a mean-field microkinetic model on RPBE//rev-vdW-DF2 (worse than guessing on published processes) gives thermal ALD of TiSi2 on Si/Ti-terminated C54-TiSi2(131) (axes a < b < c) from Ti(N(CH3)2)3Cp, then SiH4, then H2 (doses: 10 Pa for 2 s then 100 Pa for 10 s then 100 Pa for 10 s, with 5 s purges) (remark: this model missed its lab check; the precursor already loosens a ligand as it lands; the model has no sink for the precursor's carbon, so any that stays limits growth; saturation is unsure, as dense layers rebuild the surface; no growth of TiSi2; that may be false, as this functional puts deposition too far uphill) a net Si GPC at 100 °C of 0.00 atoms/nm², a net Ti GPC at 100 °C of 0.00 atoms/nm², a net Si GPC at 200 °C of 0.00 atoms/nm², a net Ti GPC at 200 °C of 0.00 atoms/nm², a net Si GPC at 300 °C of 0.00 atoms/nm² and a net Ti GPC at 300 °C of 0.00 atoms/nm².
LAK with a full core hole on r2SCAN geometries predicts that an O atom (of a hydroxyl; neighbours In at 2.14 Å (which has 6 O), In at 2.31 Å (6 O), In at 2.46 Å (6 O); H at 0.977 Å; 0.98 Å from the defect) at interstitial H (charge +1; as a hydroxyl; nearest metals In at 2.6 Å, In at 2.7 Å, In at 2.8 Å, Ga at 2.8 Å and In at 2.9 Å) in amorphous In-Ga-Zn oxide (In:Ga:Zn = 3:1:2) (1 eV broadening, energy scale calibrated to ZnO's measured peak) (remark: such values missed their lab check; a learned potential made the glass) has an O K-edge absorption onset at a cross section of 0.25 Mb of 533.36 eV, a normalized first moment of the O K-edge XAS spectrum over 528–548 eV of 539.02 eV, an energy position of peak 1 of 2 in the O K-edge X-ray absorption near-edge structure of 536.0 eV and an energy of the 2nd of 2 maxima in the oxygen K-edge X-ray absorption spectrum of 539.5 eV.